Simulation summary

r2SCAN predicts that rhombohedral Ni1 Pt1 Te2 (R-3m) has a formation energy of -0.25 eV/atom.

r2SCAN+U predicts that orthorhombic Br5 Cs6 F7 V2 (Amm2) (remark: the magnetic order is undecided) has a largest atomic moment of 1.51 μB, a magnetisation of 0.08 T and a lead of parallel spins over the best other order of 0.0 meV per magnetic atom.